Simulation summary

crystal & space group & system & method & result \\
\hline
trigonal Ge$_{5}$Sn & #156 & at p = 1.5 GPa & TPSS & volume 25.1 Å^3/atom \\
cubic GeO$_{3}$Ti & - & - & PBEsol & electron effective mass m* 0.27 m_0 \\